1. HfBr$_4$ on TiN(111) terminated by a complete O layer in the following N positions, with H on one third of the O, molecular adsorption, coverage 1.08 nm⁻²: r2SCAN+rVV10 (remark: an idealized termination) closest bonding distance of adsorbate Hf to surface O 2.02 Å, shortest O-H···Br hydrogen bond length, from surface H to acceptor Br 2.14 Å, maximum change in Br–Hf bond length upon adsorption 0.140 Å
2. Hf(NEtMe)4 adsorbed on Si(100)-(2×1), with one OH and one H on each dimer, and every OH on the same side of the row, coverage 0.42 per nm², intact: r2SCAN+rVV10 (remark: at best metastable, as a reacted form is lower in r2SCAN+rVV10) closest bonding distance of adsorbate Hf to surface O 2.55 Å, closest bonding distance of adsorbate Hf to surface H 2.35 Å, shortest O-H···N hydrogen bond length, from surface H to acceptor N 1.65 Å, maximum change in Hf–N bond length upon adsorption 0.077 Å, maximum change in C–N bond length upon adsorption 0.016 Å
3. Hf(NEtMe)4 adsorbed on amorphous SiO2 with 4.1 F per nm², molecular adsorption, coverage 0.69 nm⁻²: r2SCAN+rVV10 (remark: one small patch, and a learned potential made the glass; the surface is metastable, as it has a lower form) closest bonding distance of adsorbate Hf to surface O 2.26 Å, closest bonding distance of adsorbate N to surface Si 1.88 Å, maximum change in Hf–N bond length upon adsorption 0.279 Å, maximum change in C–N bond length upon adsorption 0.040 Å, maximum change in C–H bond length upon adsorption -0.012 Å
4. HfCp(NMe2)3 adsorbed on bare RuO2(110), coverage 0.85 per nm², intact: vdW-DF2 (remark: at best metastable, as a reacted form is lower in r2SCAN+rVV10) closest bonding distance of adsorbate Hf to surface O 2.17 Å
5. Hf(NMe2)4 adsorbed on Ru(0001), with a quarter layer of O in hcp hollows (2×2), molecular adsorption, coverage 0.99 nm⁻²: rev-vdW-DF2 closest bonding distance of adsorbate Hf to surface O 2.20 Å
6. HfCp2Me2 adsorbed on bare α-MoO3(010), molecular adsorption, coverage 0.77 nm⁻²: r2SCAN+rVV10 (remark: partly dissociated, with a bond stretched by over 18%; the gap nearly closes, so it's sensitive to the cell and method; at best metastable, as a reacted form is lower in r2SCAN+rVV10) closest bonding distance of adsorbate Hf to surface O 2.19 Å, closest bonding distance of adsorbate C to surface O 1.45 Å, maximum change in Hf–C bond length upon adsorption 0.523 Å, maximum change in C–H bond length upon adsorption -0.011 Å
7. Hf(OMe)4 adsorbed on 4H-SiC(0001), with one OH on each top Si atom, coverage 1.02 per nm², intact: r2SCAN+rVV10 (remark: an idealized termination) closest bonding distance of adsorbate Hf to surface O 2.39 Å, shortest H···O hydrogen-bond distance (surface O-H donor) 1.56 Å, maximum change in Hf–O bond length upon adsorption 0.127 Å, maximum change in C–O bond length upon adsorption 0.026 Å
8. Hf(OEt)4 adsorbed on Mo(110), with half a layer of O in threefold hollows (2×1), molecular adsorption, coverage 0.55 nm⁻²: rev-vdW-DF2 closest bonding distance of adsorbate Hf to surface O 2.21 Å
9. Hf(MeCp)2Me(OMe) adsorbed on hydroxylated monoclinic ZrO2(-111), with 4.5 bridging OH per nm², molecular adsorption, coverage 0.75 nm⁻²: r2SCAN+rVV10 closest bonding distance of adsorbate Hf to surface O 2.26 Å, closest bonding distance of adsorbate O to surface Zr 2.24 Å, maximum change in Hf–O bond length upon adsorption 0.285 Å, maximum change in Hf–C bond length upon adsorption 0.131 Å, maximum change in C–O bond length upon adsorption 0.029 Å
10. Hf(OMe)4 adsorbed on amorphous Al2O3 with 7.2 OH per nm², molecular adsorption, coverage 0.90 nm⁻²: r2SCAN+rVV10 (remark: partly dissociated, with a bond stretched by over 18%; one small patch, and a learned potential made the glass; the surface is metastable, as it has a lower form; a bond of the surface opens) closest bonding distance of adsorbate Hf to surface O 2.19 Å, closest bonding distance of adsorbate O to surface Al 1.78 Å, shortest H···O hydrogen-bond distance (surface O-H donor) 2.27 Å, maximum change in Hf–O bond length upon adsorption 0.418 Å, maximum change in C–O bond length upon adsorption 0.029 Å
11. Hf(OMe)4 adsorbed on W(110), with half a layer of O in threefold hollows (2×1), molecular adsorption, coverage 0.88 nm⁻²: r2SCAN+rVV10 closest bonding distance of adsorbate Hf to surface O 2.20 Å, closest bonding distance of adsorbate O to surface W 2.11 Å, maximum change in Hf–O bond length upon adsorption 0.261 Å, maximum change in C–O bond length upon adsorption 0.043 Å
12. HfCl4 adsorbed on Ir(111), with a quarter layer of O in fcc hollows (2×2), coverage 0.98 per nm², intact: rev-vdW-DF2 closest bonding distance of adsorbate Hf to surface O 2.13 Å
13. HfCl4 adsorbed on hydroxylated MgO(111), with 13.1 bridging OH per nm², molecular adsorption, coverage 1.09 nm⁻²: r2SCAN+rVV10 closest bonding distance of adsorbate Hf to surface O 2.21 Å, shortest O-H···Cl hydrogen bond length, from surface H to acceptor Cl 2.05 Å, maximum change in Hf–Cl bond length upon adsorption 0.217 Å
14. Hf(OiPr)4 adsorbed on bare Cu2O(111), molecular adsorption, coverage 0.81 nm⁻²: r2SCAN+rVV10 closest bonding distance of adsorbate Hf to surface O 2.09 Å, closest bonding distance of adsorbate O to surface Cu 1.87 Å, maximum change in Hf–O bond length upon adsorption 0.212 Å, maximum change in C–O bond length upon adsorption 0.048 Å